{"compound": "amorphous SiO2 film surface with an areal OH density of 4.1/nm²", "system": "reaction [C2H3O2]* + MoOF4 → F* + [C2H3O2]MoOF3 at a full inhibitor layer of acetic acid (bound by AcOH + OH* → C2H3O2* + H2O; 3.4 per nm²), in-plane cell area 1.45 nm², pressure of the gas 10 Pa", "method": "transition-state theory on r2SCAN+rVV10", "remark": "not checked against measurements; from a constrained structure, not a true saddle; one patch of a glass that a learned potential made; the slab has a lower form; with estimated vibrations", "lg(r_net / s⁻¹) per site, competing pathways excluded, T = 250 °C": 3.8, "lg(r_net / s⁻¹) per site, competing pathways excluded, T = 400 °C": 2.9, "lg(r_net / s⁻¹) per site, competing pathways excluded, T = 550 °C": 2.3}
{"compound": "clean Ru(0001)", "system": "reaction HfI4 → HfI3* + I* at a full inhibitor layer of butylphosphonic acid (bound by BuPO3H2 → PC4H10O3* + ½ H2; 5.7 per nm²), less one molecule per cell,, in-plane cell area 1.57 nm², pressure of the gas 10 Pa", "method": "transition-state theory on optB88-vdW//r2SCAN+rVV10", "remark": "not checked against measurements; from a constrained structure, not a true saddle; includes a rearrangement of the surface; the inhibitors move aside, over an unknown barrier; the reference layer relaxed to a lower form; the top may be a constrained point on the way into the layer; with estimated vibrations", "lg(r_net / s⁻¹) per site, competing pathways excluded, T = 150 °C": -22.5, "lg(r_net / s⁻¹) per site, competing pathways excluded, T = 250 °C": -18.6, "lg(r_net / s⁻¹) per site, competing pathways excluded, T = 350 °C": -15.9}
{"compound": "amorphous Al2O3 film surface with an areal OH density of 7.2/nm²", "system": "reaction Mo(cht)(CO)3 → Mo(cht)(CO)2* + CO (Mo(cht)(CO)3 = tricarbonyl(cycloheptatriene)molybdenum) at a full inhibitor layer of ethanol (bound by EtOH + OH* → C2H5O* + H2O; 5.4 per nm²), in-plane cell area 1.11 nm², pressure of the gas 10 Pa", "method": "transition-state theory on ωB97M-V//r2SCAN+rVV10", "remark": "not checked against measurements; from a constrained structure, not a true saddle; one patch of a glass that a learned potential made; the final products' energy is unknown; the slab has a lower form; with estimated vibrations", "lg(r_net / s⁻¹) per site, competing pathways excluded, T = 150 °C": -54.9, "lg(r_net / s⁻¹) per site, competing pathways excluded, T = 250 °C": -44.8, "lg(r_net / s⁻¹) per site, competing pathways excluded, T = 350 °C": -38.0}
{"compound": "pristine (100) surface of TiN", "system": "reaction [C4H9S]* + Mo(NMe2)4 → NMe2* + [C4H9S]Mo(NMe2)3 (Mo(NMe2)4 = tetrakis(dimethylamido)molybdenum) at a full inhibitor layer of butanethiol (bound by BuSH → C4H9S* + ½ H2; 5.6 per nm²), less one molecule per cell,, in-plane cell area 1.78 nm², pressure of the gas 10 Pa", "method": "transition-state theory on rev-vdW-DF2//r2SCAN+rVV10", "remark": "not checked against measurements; from a constrained structure, not a true saddle; its electronic state is in doubt; the final products' energy is unknown; the reference layer relaxed to a lower form; with estimated vibrations", "lg(r_net / s⁻¹) per site, competing pathways excluded, T = 150 °C": -48.6, "lg(r_net / s⁻¹) per site, competing pathways excluded, T = 250 °C": -40.6, "lg(r_net / s⁻¹) per site, competing pathways excluded, T = 350 °C": -35.2}